Computed values

* Ti2N2O (Cmc21), (110) surface, 15.4 Å film: PBE (remark: doubtful: it includes the strain energy of another functional's geometry) surface energy 1.13 J/m²
* ilmenite KSbO3 (11-20), 8.2 Å film: PBE surface energy 0.59 J/m²
* Mg2ZnO3 (001) (Immm), 9.1 Å film: WC (remark: doubtful: it includes the strain energy of another functional's geometry) surface energy 2.32 J/m²
* CoFe (11-20) (R-3m), 7.4 Å film: MACE-MPA-0 (machine-learned potential) surface energy 2.37 J/m²
* rock-salt CdO (110), 10.1 Å film: PBE surface energy 1.14 J/m² [measured: CdO (Fm-3m): mean surface energy 0.5 J/m² (rough surface enthalpy from heat of dissolution of powder, heat of solution calorimetry)]
* NiAs-type MgTe (10-10), 7.3 Å film: LDA surface energy 0.53 J/m²
* PtPdMg2 (010) (C2/m), 7.5 Å film: PET-MAD-S 1.6 (machine-learned potential) surface energy 1.31 J/m²
* Zr3WRu2Si3 (010) (Amm2), 17.7 Å film: PET-MAD-S 1.6 (machine-learned potential) surface energy 2.56 J/m²
* Cs2Ga2Br3Cl3 (110) (Fmm2), 11.3 Å film: PBEsol surface energy 0.18 J/m²
* pyrite-type PtBi2 (001) (Pa-3), 3.4 Å film: PET-OMat-S (machine-learned potential) surface energy 0.53 J/m²
* NiAs-type PtSn (10-10) (P63/mmc), 14.3 Å film: r2SCAN surface energy 1.02 J/m²
* Cd2ZnTe3 (11-20) (P3m1), 4.6 Å film: PET-MAD-S 1.6+D3(BJ) (machine-learned potential) surface energy 0.34 J/m²
* CSi3 (P3m1), (11-20) surface, 3.4 Å film: LDA (remark: doubtful: it includes the strain energy of another functional's geometry) surface energy 0.75 J/m²
* Ba2YTaO6 (110) (Fm-3m), 9.0 Å film: PBE surface energy 1.27 J/m²
* VIr3 (I4/mmm), (100) surface, 9.5 Å film: PET-MAD-S 1.6 (machine-learned potential) surface energy 3.30 J/m²
* WC-type NbN (11-20), 5.8 Å film: rev-vdW-DF2 (remark: doubtful: it includes the strain energy of another functional's geometry) surface energy 3.28 J/m²
* Os (0001) (P63/mmc), 13.0 Å film: PBE surface energy 2.97 J/m²
* GeSi2N4 (010) (P21/m), 7.4 Å film: PET-OMat-S (machine-learned potential) surface energy 2.41 J/m²
* In2AlAsSb2 (11-20) (P3m1), 4.5 Å film: PBE surface energy 0.34 J/m²
* Nb2W3Mo2 (C2/m), (001) surface, 14.0 Å film: r2SCAN (remark: doubtful: it includes the strain energy of another functional's geometry) surface energy 3.79 J/m²
* orthorhombic YCrO3 (001), 7.8 Å film: LDA (remark: not the ground state; doubtful: it includes the strain energy of another functional's geometry) surface energy 1.97 J/m²
* Pb2SnSe3 (100) (I4/mmm), 6.4 Å film: LDA (remark: doubtful: it includes the strain energy of another functional's geometry) surface energy 0.63 J/m²
* MgZn3S2Se2 (P3m1), (11-20) surface, 3.9 Å film: MACE-MPA-0 (machine-learned potential) surface energy 0.25 J/m²
* Ni3In2Bi2 (001) (C2/m), 10.4 Å film: SevenNet-l3i5 (machine-learned potential) surface energy 0.52 J/m²
* B20 NiSi (P213), (001) surface, 9.0 Å film: r2SCAN (remark: doubtful: it includes the strain energy of another functional's geometry) surface energy 1.00 J/m²
* bcc Ta (001), 16.6 Å film: PET-OMat-S (machine-learned potential) surface energy 2.50 J/m² [measured: Ta (bcc, Im-3m): mean surface energy 2.8 J/m²]
* MoN (101) (I4/mmm), 11.0 Å film: LDA (remark: doubtful: it includes the strain energy of another functional's geometry) surface energy 2.34 J/m²
* B2 ZrRu (110) (Pm-3m), 9.1 Å film: MACE-MPA-0 (machine-learned potential) surface energy 1.86 J/m²
* β-Si3N4 (0001), 7.3 Å film: non-SCC DFTB (tight binding) surface energy 1.63 J/m² [measured: Si3N4 (phase not stated): mean surface energy 1.8 J/m² (powder, clean, not oxidised)]
* zinc-blende CdS (110) (F-43m), 18.5 Å film: LDA surface energy 0.60 J/m²
* RuCuAl4 (11-20) (R-3m), 4.1 Å film: SevenNet-l3i5 (machine-learned potential) surface energy 1.30 J/m²
* InSn (C2/m), (010) surface, 5.7 Å film: AM05 (remark: doubtful: it includes the strain energy of another functional's geometry) surface energy 0.38 J/m²